DFT results

Crystal  Case  Theory  Remark  Result
reaction CO* → C* + O* on Si-terminated Mo3Si(110) precovered with 3.0 CO per nm²  1.35 nm² cell  r2SCAN+rVV10//rev-vdW-DF2  the same calculation in rev-vdW-DF2 missed its lab check on clean surfaces' barriers  transition-state energy relative to the adsorbed reactant 1.92 eV; reverse barrier height, E_b,rev, from products at infinite separation on the surface 1.40 eV; transition-state energy relative to that on the clean surface, both referenced to the gas phase -0.15 eV
CH3O* → HCHO* + H* on θ-CuAl2(101) (Al/Cu-terminated)  -  optB88-vdW//rev-vdW-DF2  the same calculation in rev-vdW-DF2 missed its lab check  transition-state energy relative to the adsorbed reactant 1.77 eV
reaction NiCp2* → Ni(cyclo[CCHCHCHCH])(Cp)* + H* on Ni/Si-terminated NiSi(010) (axes b < a < c)  -  RPBE//rev-vdW-DF2  may include a sideways shift of the top layer, which this method favours  transition-state energy relative to the adsorbed reactant 1.12 eV; energy of the activated complex relative to the reactant in the gas phase 0.23 eV
the reaction Ni(tmeda)Cl2* → NiCl2* + tmeda* on Al/Ni-terminated NiAl(110) precovered with 7.3 CH3 per nm²  1.64 nm² cell, tmeda: tetramethylethylenediamine  RPBE//rev-vdW-DF2  DFT didn't follow the whole path; may be bound too weakly, as this method favours another spin; the reactant is unbound in this method, so this means little  transition-state energy relative to the adsorbed reactant 0.85 eV